Simulation summary

DFT (PBEsol) predicts that IrCuAl2 (space group P63mc) has a DOS within ~0.4 eV of E_F of 0.411 states/eV per atom.

DFT-LDA gives In2GaTe2Se (space group P3m1) a DOS within ~0.4 eV of E_F of 0.379 states/eV per atom.

DFT (PBE) gives vanadium on the Mo site (site 1 of 2) in TiNb2Mo2N5 (space group P3m1) (x_V = 25%) a DOS within ~0.4 eV of E_F of 0.343 states/eV per atom.

DFT (r2SCAN) gives the point defect N_C (site 3 of 5) in MoSi4C5 (space group P3m1) (1 out of 20) a DOS within ~0.4 eV of E_F of 0.229 states/eV per atom.

DFT (PBEsol) gives the point defect Cu_Fe (site 1 of 2) in Fe2CoNiB4 (space group Pm) (x_Cu = 25%) a DOS within ~0.4 eV of E_F of 0.451 states/eV per atom, a total spin moment m_s of the cell of 0.000 μB and a maximum local spin moment of 0.000 μB.

DFT (PBEsol) predicts that the point defect Ge_P in Li2GaPTe (space group P4/mmm) (1 out of 5) (remark: doubtful) has a DOS within ~0.4 eV of E_F of 0.241 states/eV per atom.

DFT (PBEsol) gives Mn substituting for Mo in MoAlB (space group C2/c) (1 in 10) a DOS within ~0.4 eV of E_F of 0.310 states/eV per atom, a spin polarization P close to the Fermi level of 2.02 % and a maximum local spin moment of 0.114 μB.

DFT (r2SCAN) predicts that the point defect Hf_Ti in TiNbSi4 (space group F222) (1 out of 6) has a DOS within ~0.4 eV of E_F of 0.253 states/eV per atom.

r2SCAN+D3(BJ)-ATM gives the point defect v_S^{0} (next to 3 Sn) in SnPt3S2Se6 (space group P3m1) (36-atom supercell) a DOS within ~0.4 eV of E_F of 0.106 states/eV per atom.

DFT (PBEsol) predicts that TaAsO (space group P21/c) has a DOS within ~0.4 eV of E_F of 0.415 states/eV per atom.

DFT (PBE) gives TaNBr (space group P3m1) a DOS within ~0.4 eV of E_F of 0.425 states/eV per atom.

DFT (PBE) predicts that Ca3NbO4 (space group Pm-3m) has a DOS within ~0.4 eV of E_F of 0.399 states/eV per atom.

DFT (PBE) predicts that the point defect v_O^{0} (6-fold site) in ordered Ba0.5Ca0.5NbO3 (space group Amm2) (30-atom supercell) has a DOS within ~0.4 eV of E_F of 0.291 states/eV per atom.

DFT (PBEsol) predicts that the point defect Cd_In (next to 2 Ag and 4 Ni) in Ni5AgIn6 (space group Pmmm) (x_Cd = 16.7%) has a DOS within ~0.4 eV of E_F of 0.582 states/eV per atom.

optB88-vdW predicts that the point defect S_Mo^{0} in TaMoS4 (space group P-6m2) (24-atom supercell) has a DOS within ~0.4 eV of E_F of 0.460 states/eV per atom.

DFT (PBEsol) predicts that the point defect Sb_Sn in AgSnSe2 (space group R-3m) (1 out of 7) has a DOS within ~0.4 eV of E_F of 0.264 states/eV per atom.